At the DFT-HSE06 level, antisite Ga on the As sublattice next to a H interstitial defect (Ga<sub>As</sub>–H<sub>i</sub>) in zinc-blende GaAs (charge 0, spin 1/2, about Cs symmetry, nucleus: Ga with 4 As at 2.45 to 2.46 Å, 6.08 Å from the atom with the most spin) (remark: the isotropic part lacks core polarization) shows a ⁶⁹Ga A-tensor eigenvalue of least magnitude of 26.3 MHz, a gallium-69 hyperfine parameter along the principal axis of second-strongest coupling of 27.3 MHz and a principal value of A(⁶⁹Ga) with the greatest magnitude of 49.1 MHz. At the DFT-HSE06 level, substitutional Mn on the Ga site next to substitutional Sn on the Ga site (Mn<sub>Ga</sub>–Sn<sub>Ga</sub>) in hexagonal GaN (charge 0, spin 5/2, about C1 symmetry, nucleus: Ga with 4 N at 1.91 to 1.96 Å, 3.19 Å from the atom with the most spin) (remark: the isotropic part lacks core polarization) shows a ⁶⁹Ga A-tensor eigenvalue of least magnitude of 7.64 MHz, a gallium-69 hyperfine parameter along the principal axis of second-strongest coupling of 8.35 MHz and a principal value of A(⁶⁹Ga) with the greatest magnitude of 9.86 MHz. According to DFT-HSE06, substitutional K on the Ga site (K<sub>Ga</sub>) in β-Ga<sub>2</sub>O<sub>3</sub> (charge -1, spin 1/2, on the Ga site with 6 O at a mean 2.00 Å, about C1 symmetry, nucleus: Ga with 6 O at 1.95 to 2.08 Å, 2.08 Å from the atom with the most spin) (remark: this charge is never the stable one; the isotropic part lacks core polarization) has a ⁶⁹Ga A-tensor eigenvalue of least magnitude of -32.4 MHz, a gallium-69 hyperfine parameter along the principal axis of second-strongest coupling of -33.0 MHz and a principal value of A(⁶⁹Ga) with the greatest magnitude of -33.8 MHz.